Formula	Symmetry	Case	Method	Result
MgZn7Se8	F-43m, cubic	substitutional erbium on the magnesium site, chemically ordered alloy	r²SCAN	closest erbium–selenium distance, charge state +1 2.68 Å; displacement of Er from the lattice site in charge state +1 0.04 Å
2H-MoSe2	P63/mmc, hexagonal	substitutional erbium on the molybdenum site	DD-RSH-CAM	closest erbium–selenium distance, charge state -3 2.69 Å; displacement of Er from the lattice site in charge state -3 0.01 Å
rock salt PbSe	Fm-3m, cubic	substitutional erbium on the lead site	DD-RSH-CAM	closest erbium–selenium distance, charge state +1 2.88 Å; displacement of Er from the lattice site in charge state +1 0.00 Å